DFT results

At the vdW-DF-cx level, rhombohedral V2MoN3 (space group R32, rhombohedral) (remark: doubtful: it includes the strain energy of another functional's geometry) shows an energy of mixing from MoN and VN in the P-6m2 structure of -36.34 meV/atom.